Computed values

Formula; Symmetry; Method; Computed band gap [eV]
Fr₆O₂IBr; P6̄m2; DFT-HSE06; 2.34
SrCdZn2Si2; P-3m1; DFT-HSE06; 0.00